Computed values

formula; symmetry; case; method; remark; surface energy per unit area [J/m²]
copper zinc titanium telluride (Cu2ZnTiTe4); P-42m, #111; (100) face; r²SCAN; -; 0.37
thallium silver telluride (TlAgTe); Pnma, #62; (011) face; r2SCAN+rVV10; perhaps lowered by a distortion; 0.45
AgMgBeAlTe4; Pc; (010) surface; r²SCAN; -; 0.29
copper gold oxide (CuAuO2); P2_1/c, #14; (11-1) face; r2SCAN+U; -; 0.80
cesium lithium arsenide (Cs2LiAs7); R3m, #160; (01-12) face; r2SCAN+rVV10; perhaps lowered by a distortion; 0.31
potassium barium copper antimonide (KBaCu2Sb2); Pnnm, #58; (121) face; r2SCAN+rVV10; -; 0.70
Cu2B2SeS3; C2, #5; (11-1) face, same orientation, cut at a different position; r²SCAN; -; 0.35
CuAl3Sb2Te2; P-4m2, #115; (001) face; r²SCAN; may be polar; 0.99